Computed values

Q: What does ωB97M-V//ωB97X-D3(BJ) give for gaseous InH2(hmds) (name: (bis(trimethylsilyl)amido)dihydridoindium)?
A: The In 5p share of the extra electron's orbital in the relaxed anion is 59 %, the In 5s share of the extra electron's orbital in the relaxed anion is 18 %, the H 1s share of the extra electron's orbital in the relaxed anion is 12 %, the N 2p share of the extra electron's orbital in the relaxed anion is 4 % and the root-mean-square radius of the extra electron's orbital in the relaxed anion is 2.1 Å.

Task: estimate the transition-state theory on HSE06//r2SCAN+rVV10 with r2SCAN+rVV10's prefactor result for a single Co adatom on bare α-quartz SiO2(0001), closed by siloxane bridges (remark: the same calculation in r2SCAN+rVV10 missed its lab check on barriers; only a scale, as the barrier is under 3 kT).
Answer: rate per path of hopping in the easiest direction (100 °C) 1.8e+11 s⁻¹, rate per path of hopping in the easiest direction (250 °C) 4.1e+11 s⁻¹ and rate per path of hopping in the easiest direction (400 °C) 6.5e+11 s⁻¹

Q: What does LAK on r2SCAN geometries give for an O atom (bonded to 3 Ga; 3.67 Å from the defect) at interstitial H (charge +1; as a hydroxyl; nearest metals Ga at 2.4 Å, Ga at 2.5 Å, Ga at 2.7 Å, Ga at 3.1 Å and Ga at 3.3 Å) in amorphous Ga<sub>2</sub>O<sub>3</sub> (remark: such values missed their lab check; a learned potential made the glass; includes a lasting rearrangement of the glass)?
A: The quadrupole coupling C_Q of ¹⁷O is -4.21 MHz.

Task: estimate the ωB97M-V//ωB97X-D3(BJ) result for the gas-phase dissociation RuMe(CO) → Ru(CO) + CH3 (remark: not checked against measurements).
Answer: bond dissociation energy at 0 K 2.28 eV

Task: estimate the TASK on r2SCAN geometries result for ZnO (space group P63mc) with 1.39% Mg occupancy of the Zn sites (5.9×10²⁰ Mg atoms per cm³) (periodic dopants in charge state q = 0, undoped lattice parameters from r2SCAN, w/o SOC) (remark: not checked against measurements).
Answer: dopant scattering potential for electrons (rms matrix element times cell volume, between states 0.40 Å⁻¹ apart and 0.54 eV from the band edge) 36 eV Å³

Task: estimate the scalar-relativistic r2SCAN result for a free pair of neutral helium and chromium atoms (different orbitals for different spins, lowest state found).
Answer: expectation value of S² (0.25 Å apart) 2.00, expectation value of S² (0.3 Å apart) 2.00, expectation value of S² (0.35 Å apart) 2.00, expectation value of S² (0.4 Å apart) 2.00, expectation value of S² (0.45 Å apart) 0.00 and expectation value of S² (0.5 Å apart) 0.00

Q: What does DFT (r2SCAN) give for complex of one Ni atom on an Al site and one Al vacancy in Al<sub>3</sub>Ni<sub>5</sub> (Cmmm, No. 65) (cell chosen so that a < b) (remark: not checked against measurements; a lower path may exist; a lower form of the defect may exist)?
A: The migration volume (along b) is 2.2 Å³, the Vineyard attempt frequency (along b) is 38 THz and the magnitude of the saddle's imaginary frequency (along b) is 3.4 THz.

Task: estimate the LAK on r2SCAN geometries result for an O atom (bonded to 1 In and 2 Ga at 1.81 to 2.18 Å) in amorphous InGaZnO<sub>4</sub> (pristine structure from quench run 3) (remark: such values missed their lab check; a learned potential made the glass).
Answer: quadrupole coupling C_Q of ¹⁷O 5.10 MHz